Simulation summary

According to r²SCAN, the P–Si complex (P(Ge)–Si(Ge)) in alpha-germanium (at the experimental lattice parameters, charge state +1) has a 3-atom average QTAIM charge for the lower-valued of 2 kinds of Ge site 3.0 Å from the defect centre of -0.07 e, a Ge Bader charge averaged over 3 atoms of the type with the higher signed value among 2 types 3.0 Å from the defect center of 0.15 e, a mean QTAIM charge q(Ge) of 8 atoms 4.2 Å from the centre of the defect of 0.00 e and a mean QTAIM charge q(Ge) of 3 atoms 5.0 Å from the centre of the defect of 0.00 e.